β-phase Si3N4 (0001) surface functionalized with NH2 at 6.0 groups/nm² and NH at 6.0 groups/nm², etch step (*N)2SiF2 + HCl(g) + H2O(g) → (*N)SiClF2 + *NH + H2O(g) (HCl breaking the Si-N back bond, with H2O as the proton's relay; once the site has reacted with 1 HF; the site also has a dative bond to *NH2), 1.50 nm² surface cell by rev-vdW-DF2//r²SCAN+rVV10 (remark: not checked against measurements) -> reaction energy (from the separated reactants to the separated products) -0.03 eV
diffusion of the interstitial C along the coincidence interface of Al3Sc(111) with Si-terminated 3C-SiC(111), 4:13 lattice match, 13.9° rotation, strains of 4.1% and 4.1% in SiC by DFT (r2SCAN) (remark: this method missed its lab check; an idealized interface) -> migration barrier (along [10-1]) 1.98 eV, migration barrier (along [-12-1]) 1.98 eV, migration barrier in the easiest direction minus the bulk's 0.01 eV, migration barrier in the easiest direction minus the bulk's, plus the segregation energy -0.76 eV
F/a-HfO2 at 6.7 F atoms nm⁻², surface F atom (bonded to Hf; accepting an H bond from F; 1.5 Å below the adsorbate-free surface's top heavy atom) beside intact adsorbed HF, adsorbed at an areal density of 0.84/nm² by r²SCAN+rVV10 (remark: one small patch, and a learned potential made the glass; the surface is metastable, as it has a lower form; at best metastable, as a reacted form is lower; a bond of the surface opens) -> bond length F-Hf 2.04 Å, hydrogen-bond length from H to its acceptor (accepted from F) 1.29 Å
α-cristobalite SiO2(101) with 4.9 single silanols per nm², reaction O-InMe(dmp)* + H2O → O-In(OH)(dmp)* + CH4 (co-reactant's ligand exchange; following O-H* + InMe2(dmp) → O-InMe(dmp)* + CH4; the grafted In is bonded to one O of the surface; dmp = 3-dimethylaminopropyl), 1.63 nm² cell by r²SCAN+rVV10 (remark: charges from the smooth valence density) -> Bader charge of the reacting In atom at the transition state 1.60 e, Bader charge of the reacting C atom at the transition state -0.35 e
am-InGaZnO4 with a surface OH concentration of 6.9 per nm², N atom (in C6H19N3OTa; bonded to 2 C and Ta; one of 2 alike) of the adsorbed product of the step O-Ta(NMe2)4* + H2O → O-Ta(NMe2)3(OH)* + HNMe2 (earlier: Ta(NMe2)5 binds at O-H and loses NMe2 as HNMe2), adsorbed at an areal density of 0.86/nm² by HSE06 ΔSCF on r²SCAN+rVV10 geometries (remark: not checked against measurements; one small patch, and a learned potential made the glass; the surface is metastable, as it has a lower form; the product may have lower forms) -> core-level N 1s binding-energy shift (relative to N bonded to 2 C and Ta in gaseous Ta(NMe2)5, a mean over 5 such atoms) -0.17 eV
gaseous InH(OH2), name: aquahydridoindium by binary-encounter-Bethe (BEB) theory on G0W0 levels//ωB97X-D3(BJ) (remark: not checked against measurements) -> electron-impact ionization rate coefficient (Maxwellian electrons, kT = 2 eV) 8.6e-16 m³/s, electron-impact ionization rate coefficient (Maxwellian electrons, kT = 3 eV) 4.3e-15 m³/s, electron-impact ionization rate coefficient (Maxwellian electrons, kT = 5 eV) 1.8e-14 m³/s, electron-impact ionization rate coefficient (Maxwellian electrons, kT = 10 eV) 7e-14 m³/s
O3 on GaN(10-10) where each outermost Ga holds one NH2 and each outermost N holds one H, molecularly adsorbed at 1.01 per nm² by rev-vdW-DF2//r²SCAN+rVV10 (remark: not checked against measurements; at best metastable, as a reacted form is lower in r2SCAN+rVV10) -> adsorption energy (negative if bound) -0.67 eV
reaction IrCp(CO)2* → Ir(CO)2* + (Cp)* on Ir(111) precovered with 5.6 CO per nm², surface cell area 1.61 nm² by harmonic transition-state theory on rev-vdW-DF2 (remark: this method missed its lab check on clean surfaces' barriers; may be too fast, as any rise to the separated fragments isn't counted) -> log10 of the reaction probability per collision from the gas (300 °C, if the layer doesn't block it) 0.0
wolfram [Im-3m], ordered Au-for-W substitution (1 per 16 W sites), charge-neutral W15Au cell with Pm-3m symmetry by DFT (r2SCAN) -> mean lattice constant a (of the host's cell) 3.174 Å
a-In-Ga-O (cation ratio In:Ga = 2:1), O atom (bonded to 3 In and 1 Ga; 2.79 Å from the defect) at an O vacancy holding two H (charge 0; as two H on metals; the missing O was bonded to 2 In and 1 Ga; nearest metals Ga at 1.9 Å, In at 2.0 Å, In at 2.1 Å, In at 3.4 Å and In at 3.8 Å) by LAK on r²SCAN geometries (remark: such values missed their lab check; a learned potential made the glass; the structure isn't a minimum in HSE06; includes a lasting rearrangement of the glass; the sign means little, as η is near 1) -> quadrupole coupling C_Q of ¹⁷O -2.63 MHz
amorphous In-Ga-Zn oxide (In:Ga:Zn = 1:1:2), O atom (bonded to 2 In and 2 Zn; 3.64 Å from the defect) at interstitial H (charge -1; as a hydroxyl; nearest metals Zn at 2.4 Å, In at 2.6 Å, In at 2.7 Å, Ga at 2.9 Å and Zn at 2.9 Å) by DFT (r2SCAN) (remark: not checked against measurements; a learned potential made the glass; it may ionize in a larger cell; metals trap two of the electrons, and in HSE06 such forms are almost never as stable as charge +1; includes a lasting rearrangement of the glass; without the cell's charged background, about 0.2 eV higher per unit of positive charge; with the core hole its sign may differ) -> initial-state O 1s binding-energy shift (relative to its element's mean in the defect-free film) -0.07 eV, initial-state O 1s binding-energy shift (relative to the same atom without the defect) -0.08 eV
amorphous phase of In-Ga-Zn-O with 1:3:6 cation stoichiometry, Zn atom (bonded to 4 O; 3.92 Å from the defect) at an O vacancy with one H 2.5 Å away (charge -1; as H on metal; the missing O was bonded to 1 Ga and 2 Zn; the metals nearest to the vacant site are Zn at 1.3 Å, Ga at 1.7 Å, Ga at 2.8 Å, Zn at 2.9 Å and Zn at 3.4 Å) by HSE06 on r²SCAN geometries (remark: such values missed their lab check; a learned potential made the glass; metals trap two of the electrons, and in HSE06 such forms are almost never as stable as charge +1) -> quadrupole coupling C_Q of ⁶⁷Zn -19.0 MHz
Ga vacancy near the interface of an Al2SiO5 layer on a GaN(0001) substrate, 3.5 Å into GaN from interface 1, Ga-face GaN (0001) / Al2SiO5, 4-fold N coordination by hybrid DFT (HSE06) (remark: one site in one model; a metastable level; this method missed its lab check) -> transition level above valence band of GaN (0/-1) 1.53 eV, transition level below conduction band of GaN (0/-1) 1.68 eV, transition level above valence band of amorphous Al2SiO5 (0/-1) 2.32 eV, transition level below conduction band of amorphous Al2SiO5 (0/-1) 3.40 eV, transition level above valence band of GaN (-1/-2) 1.87 eV, transition level below conduction band of GaN (-1/-2) 1.34 eV
α-Al2O3 [R-3c], C on Al's site next to C on Al's site, charge -2, Ci symmetry, local vibrational mode: the 4th highest of 5, shared by the defect's C and C by DFT (r2SCAN) -> share of the mode's kinetic energy (on one of the defect's two C) 0.29, share of the mode's kinetic energy (on the other of the defect's two C) 0.29, share of the mode's kinetic energy (on an O 1.42 Å from the defect's C, the higher in share of 2 such) 0.14, share of the mode's kinetic energy (on an O 1.42 Å from the defect's C, the lower in share of 2 such) 0.14, share of the mode's kinetic energy (on an O 1.31 Å from the defect's C, the higher in share of 2 such) 0.04, share of the mode's kinetic energy (on an O 1.31 Å from the defect's C, the lower in share of 2 such) 0.04
OH⁻-induced Si-H bond rupture in the SiH(GeH3)2-H cluster of SiGe, with N(CH3)4⁺, in water, 3 more waters included explicitly, 1 mol dm⁻³ etchant with its components already associated, proceeds associatively by PBE0-D3(BJ)/SMD//B3LYP-D4 (remark: this method missed its lab check; in ωB97M-V/SMD it lies below a neighboring minimum, so is no barrier from that side) -> Gibbs energy of the third transition state relative to the separated reactants (H transfer, 25 °C) 44.8 kJ/mol
Ru(0001), with a quarter layer of O in hcp hollows (2×2), band of the W-O stretch of O bonded to Ru and W (one mode per cell) at the reacting site after the step WF6 → WF5* + F*, 1.0 nm² cell by rev-vdW-DF2 (remark: not checked against measurements; the product may have lower forms) -> infrared intensity (per cell, field normal to the surface) 23 km/mol